Calculated properties

compound  case  method  total intrinsic atomic orbital (IAO) charge on the outer waters [e]
aqueous [Ru(C2H3N3)2(H2O)4]³⁺  octahedral, doublet, ligand bound by 2 ring N, protonated at ring N ×2; ligand, in any protonation state: 1,2,4-triazole  ωB97M-V/SMD//B3LYP-D4 with 12 explicit outer waters  0.72
[Cu(NO3)(OH)(H2O)]⁻(aq)  T-shaped, singlet, ligand bound by 1 O; ligand, in any protonation state: nitrate  ωB97M-V/SMD//B3LYP-D4 with 12 explicit outer waters  -0.26
[VCl2(H2O)4]+ in water  S = 1 state in an octahedral environment  ωB97M-V/SMD//B3LYP-D4 with 12 explicit outer waters  0.58
[Cu(CN)2(H2O)2]⁻(aq)  roughly seesaw, singlet, ligand bound by 2 C; ligand, in any protonation state: cyanide  ωB97M-V/SMD//B3LYP-D4 with 12 explicit outer waters  -0.09
[TeO2F(OH)3]²⁻(aq)  octahedral coordination, spin singlet  ωB97M-V/SMD//B3LYP-D4 with 12 explicit outer waters  -0.58
[Co(NH3)4(OH)(H2O)]2+ in water  octahedral coordination, spin singlet  ωB97M-V/SMD//B3LYP-D4 with 12 explicit outer waters  0.13
[Ba(C6H4O2)(H2O)7] in aqueous solution  capped square antiprismatic, singlet, ligand bound by 2 phenolic O; ligand, in any protonation state: catecholate  ωB97M-V/SMD//B3LYP-D4 with 12 explicit outer waters  -0.05
[Co(C2O4)2(H2O)2]²⁻(aq)  octahedral, quartet, ligand bound by 4 carboxyl O; ligand, in any protonation state: oxalate  ωB97M-V/SMD//B3LYP-D4 with 12 explicit outer waters  -0.39
aqueous [Sn(C2H6O7P2)(H2O)2]  seesaw, singlet, ligand bound by 2 phosphoryl O, protonated at alcohol O and phosphoryl O ×2; ligand, in any protonation state: 1-hydroxyethane-1,1-diphosphonate  ωB97M-V/SMD//B3LYP-D4 with 12 explicit outer waters  0.04
[TiOF(OH)3]²⁻(aq)  square pyramidal, singlet  ωB97M-V/SMD//B3LYP-D4 with 12 explicit outer waters  -0.59
[Co(CH2N5)(OH)(H2O)3] in aqueous solution  trigonal bipyramidal, quartet, ligand bound by 1 ring N; ligand, in any protonation state: 5-aminotetrazolate  ωB97M-V/SMD//B3LYP-D4 with 12 explicit outer waters  -0.11
aqueous [Zn(NH2OH)(H2O)5]²⁺  octahedral, singlet, ligand bound by 1 amine N, protonated at O on N; ligand, in any protonation state: hydroxylamine  ωB97M-V/SMD//B3LYP-D4 with 12 explicit outer waters  0.47
[Ni(C4H4O4)(H2O)5] in aqueous solution  octahedral, triplet, ligand bound by 1 carboxyl O; ligand, in any protonation state: succinate  ωB97M-V/SMD//B3LYP-D4 with 12 explicit outer waters  0.02
[Mn(NO3)(OH)(H2O)4] in aqueous solution  octahedral, sextet, ligand bound by 1 O; ligand, in any protonation state: nitrate  ωB97M-V/SMD//B3LYP-D4 with 12 explicit outer waters  -0.03
aqueous [NbO(H2PO4)(OH)2(H2O)2]  octahedral, singlet, ligand bound by 1 phosphoryl O, protonated at phosphoryl O ×2; ligand, in any protonation state: phosphate  ωB97M-V/SMD//B3LYP-D4 with 12 explicit outer waters  0.24
[Sb(NH3)(OH)3] in aqueous solution  sawhorse structure, 2S + 1 = 1  ωB97M-V/SMD//B3LYP-D4 with 12 explicit outer waters  -0.22